First-principles data

| Compound | Symmetry | Case | Method | Theoretical smallest direct gap [eV] |
|---|---|---|---|---|
| AuAlS2 | R-3m | +2% biaxial strain in the (0001) plane, other dimensions held | hybrid DFT (HSE06) | 3.119 |